Calculated properties

Calculations on the reaction O-H* + Ru(chd)(CO)3 → O-Ru(CO)3(chd·H)* (Ru(chd)(CO)3 = tricarbonyl(1,3-cyclohexadiene)ruthenium) on non-crystalline Al$_{2}$O$_{3}$ with 7.2 surface OH groups per square nanometer (simulation cell cross-section 1.11 nm²) with HSE06-D3(BJ)//r²SCAN+rVV10 (remark: not checked against measurements; one patch of a glass that a learned potential made; the slab has a lower form) yield a reaction energy (from the separated reactants to the adsorbed products) of 0.19 eV.